* Pd5PtV2 (I4/mmm, #139): PBEsol (remark: not the ground state) elastic stiffness coefficient c13 176.4 GPa, elastic stiffness coefficient c33 314.4 GPa, elastic stiffness coefficient c44 134.4 GPa, largest on-site spin moment 1.312 Bohr magnetons, Poisson's ratio (Voigt–Reuss–Hill average) 0.304, isotropic aggregate V_P 5.432 km s⁻¹